First-principles data

crystal & space group & functional & magnetic moment [μB/atom] \\
\hline
Zr₂FeCo & Fm3̄m & r2SCAN meta-GGA & 0.32 \\
Y₄IrTeSe₂ & P2/m & r²SCAN+rVV10 & 0.00 \\